{"compound": "VTa2N3", "space_group": "R32", "method": "r2SCAN", "cell volume per atom [Å³ per atom]": 10.1}
{"compound": "CuTi6Te2", "space_group": "P-62m, #189", "method": "AM05", "cell volume per atom [Å³ per atom]": 17.1}
{"compound": "RhPtMo2", "space_group": "P4/mmm, #123", "method": "LDA", "cell volume per atom [Å³ per atom]": 14.4}
{"compound": "Al2In2Sc3N7", "space_group": "R-3m, #166", "system": "-2% (0001) biaxial strain", "method": "r2SCAN", "cell volume per atom [Å³ per atom]": 10.5}